DFT results

Within vdW-DF-cx, Ca₅Si₇ (Cmcm, orthorhombic) is found to have a ΔHf of -0.50 eV/atom.
Within r2SCAN+rVV10, Cu2ZnSiSeS3 (P1) (temperature: 300) is found to have a lattice thermal conductivity along the most conductive direction at 300 K (BTE, r2SCAN) of 6.28 W/m·K, a r2SCAN-BTE orientationally averaged lattice thermal conductivity at 300 K in the isotopically pure limit of 6.21 W/m·K, a r2SCAN BTE 4ph share of heat-carrying phonon scattering at T = 300 K of 11.5 %, a phonon mean-free-path at a normalised accumulated thermal conductivity of 0.5 at 300 K (Peierls–Boltzmann equation, r²SCAN) of 147.4 nm, a lattice thermal conductivity along the a axis at 300 K from the Boltzmann transport equation with r2SCAN of 5.99 W/m·K and a b-axis lattice thermal conductivity at 300 K from the Boltzmann transport equation with r2SCAN of 6.28 W/m·K.
Within DFT (r2SCAN), Ti₃CrTe₆ (R3̄, rhombohedral) is found to have a maximum local magnetic moment of 3.61 μB, a saturation magnetic polarisation Js of 0.27 T, a magnitude of the spin polarization at the Fermi level of 96 % and a ferromagnetic stabilization energy relative to the lowest competing magnetic order of 15 meV per magnetic atom.
Within DFT (r2SCAN), the (313̄) surface plane of Al₃YN₄ (Cm, monoclinic) is found to have a γ_surf of 1.32 J m-2.
Within vdW-DF-cx, Ca₃Li₄ (I4/mmm, tetragonal) is found to have a magnetization M of 0.00 μB/atom.
Within DFT (r2SCAN), Cu3Au-type PtNi₃ is found to have a plasma frequency anisotropy ωp,mid/ωp,max along the principal axes of 1, an α_sol (flat surface) of 27 %, a light transmittance τv of a layer of thickness 200 nm under daylight illumination of 0.00 %, a localized surface plasmon resonance quality factor −ε1/ε2 at 555 nm of 0.67, a reflectance at 555 nm of 70 % and a 555 nm reflectivity contrast between light polarizations of 0 points.
Within ensemble Monte Carlo (on r2SCAN's valleys corrected by HSE06, with an input set by hand), Cd₂MgSe₂S (Cmc2₁, orthorhombic) (bands: hse06, direction: fastest, kelvin: 300, field: 100, length: 50, alpha: 1.4) (remark: with an input chosen by hand) is found to have a transient electron drift velocity averaged over the initial 50 nm at 100 kV/cm of 2.02 10⁷ cm/s and an electron mobility parallel to the electric field (Monte Carlo) of 390 cm2/V·s.
Within DFT (r2SCAN), ScB4 (P4/mbm) is found to have a bulk modulus K of 183 GPa.
Al₂ZnGeN₄ (Pmn2₁, orthorhombic) (temperature: 300) was studied in DFT (r2SCAN), where its κ_lat along the highest-conductivity axis (T = 300 K, r²SCAN) equals 75.81 W/m·K, its r2SCAN-BTE orientationally averaged lattice thermal conductivity at 300 K in the isotopically pure limit equals 76.39 W/m·K, its r2SCAN BTE 4ph share of heat-carrying phonon scattering at T = 300 K equals 3.0 %, its phonon mean-free-path at a normalised accumulated thermal conductivity of 0.5 at 300 K (Peierls–Boltzmann equation, r²SCAN) equals 588.5 nm, its lattice thermal conductivity along the a axis at 300 K from the Boltzmann transport equation with r2SCAN equals 75.81 W/m·K and its b-axis lattice thermal conductivity at 300 K from the Boltzmann transport equation with r2SCAN equals 63.25 W/m·K.
Within r2SCAN+rVV10, Tl₂Hg₂Ba (P4₂/mnm, tetragonal) is found to have a bulk modulus K of 38 GPa.
Ge₂Te₃ (P3̄1m, trigonal) was studied in Boltzmann equation in r2SCAN+rVV10, where its wave-like tunneling fraction of the lattice thermal conductivity at 300 K from the Boltzmann transport equation with r2SCAN equals 6.13 % and its r2SCAN BTE mode-averaged phonon linewidth normalized by frequency at 300 K equals 2.56 %.
Within r2SCAN+rVV10, the (100) surface plane of MgCa₃Se₄ (Pm3̄m, cubic) is found to have a γ_surf of 0.52 J m-2.
Within DFT (r2SCAN), the (110) surface plane of Ag₃Sc₅ (P4/mmm, tetragonal) is found to have a work function φ of 3.42 eV.
Within DFT (r2SCAN), YMgSn (I4/mmm) is found to have a magnetization M of 0.00 μB/atom.
Within Boltzmann equation in the hybrid HSE06, CaFeVP₄O₁₄ (P1, triclinic) (remark: without scattering by spins, k-mesh untested) is found to have a ratio of largest to smallest principal lattice thermal conductivity at 300 K from the phonon Boltzmann equation at the HSE06 level of 1.67, a smallest principal value of the HSE06 BTE lattice thermal conductivity tensor at 300 K of 2.45 W/m·K and an average lattice thermal conductivity at 300 K (HSE06) of 3.37 W/m·K.
Ga₅AgS₈ (P4̄2m, tetragonal) was studied in hybrid DFT (HSE06), where its calculated E_gap equals 2.33 eV.
MnCu₄Se₄ (P4̄3m, cubic) (temperature: 300) was studied in Boltzmann equation in r2SCAN (remark: without scattering by electrons or spins; metallic, and in good metals electrons carry most of the heat; the lattice part leaves out scattering by electrons, so may be too high), where its average lattice thermal conductivity at 300 K (r2SCAN) equals 3.9 W/m·K, its worst-direction phonon thermal conductivity kph at 300 K (Boltzmann transport, r2SCAN) equals 3.90 W/m·K and its highest-to-lowest directional ratio of lattice thermal conductivity κl at 300 K obtained by solving the BTE with r2SCAN force constants equals 1.00.
Within DFT (r2SCAN), Ba₃Si₂As₄ (C2/c, monoclinic) is found to have a calculated minimum direct band gap of 1.14 eV.
BiMg₂N (R3̄m, rhombohedral) was studied in DFT (r2SCAN), where its volume per atom equals 17.6 Å³ per atom.
BaSrNiWO6 (F-43m) was studied in r2SCAN+U, where its magnetization M equals 0.00 μB/atom.
Within hybrid DFT (HSE06), disodium diselenide (P6₃/mmc, hexagonal) is found to have a calculated E_gap of 1.42 eV.
Pd₃Mg₂Sc₃ (P6₃/mcm, hexagonal) was studied in r2SCAN, harmonic, where its min ω_opt(Γ) (r2SCAN, < 0 if imaginary) equals 46 1/cm, its highest q = 0 phonon frequency from the analytic part of the r2SCAN dynamical matrix equals 395 1/cm, its DFT (r2SCAN) frequency of the lowest-lying period-doubling lattice mode (imaginary taken as negative) equals 48 1/cm, its r²SCAN minimum phonon frequency (negative if imaginary, otherwise set to 0) equals 0 1/cm, its max. phonon freq. (r2SCAN) equals 396 1/cm and its average phonon frequency (r2SCAN) equals 159 1/cm.
Within DFT (r2SCAN), Al₄ThSi₂ (Cmmm, orthorhombic) is found to have a calculated E_gap of 0.00 eV.
GaFe₇ (I4/mmm, tetragonal) was studied in r2SCAN+rVV10, where its plasma frequency anisotropy ωp,mid/ωp,max along the principal axes equals 1, its α_sol (flat surface) equals 37 %, its light transmittance τv of a layer of thickness 10 nm under daylight illumination equals 27 %, its localized surface plasmon resonance quality factor −ε1/ε2 at 633 nm equals 0.17, its reflectance at 633 nm equals 53 % and its 633 nm reflectivity contrast between light polarizations equals 2 points.